- reaction Rh(cod)(Cp)* + H* → Rh(cod)* + CpH* on Rh(211) precovered with 11.2 H per nm², 1.78 nm² cell, cod: 1,5-cyclooctadiene: rev-vdW-DF2 (remark: this method missed its lab check on clean surfaces' barriers; an adsorbate's ring lies on the surface, and has nearly left its metal; the barrier may be too high, as the path starts above the reactants' lowest state; the barrier may be too low, as DFT didn't follow the whole path; DFT didn't follow the whole path) E_a relative to separately adsorbed reactants 1.44 eV
- Langmuir–Hinshelwood step N₂H₄* + Cl* → NH₂NH* + HCl* on the (111) surface of Ir precovered with 7.8 Cl per nm², 1.03 nm² cell: r2SCAN+rVV10//rev-vdW-DF2 (remark: the same calculation in rev-vdW-DF2 missed its lab check on clean surfaces' barriers; the layer rearranges into a higher form than its reference, and a lower one may exist; the barrier may be too high, as the path starts above the reactants' lowest state; the search may have missed a lower arrangement of the layer) E_a relative to separately adsorbed reactants 1.29 eV
- the reaction MoF2* + H* → MoF* + HF* on Mo/Si-terminated tetragonal MoSi2(110): optB88-vdW//rev-vdW-DF2 (remark: the same calculation in rev-vdW-DF2 missed its lab check; the saddle is only one stage's, and another may be higher; DFT didn't follow the whole path) E_a relative to separately adsorbed reactants 1.45 eV
- reaction HfCpCl3* + SiI3* → HfCpCl2* + SiClI3* on Si-terminated HfSi(210) (axes b < c < a): RPBE//rev-vdW-DF2 (remark: an adsorbate has partly split; the barrier may be too low, as DFT didn't follow the whole path) E_a relative to separately adsorbed reactants 1.40 eV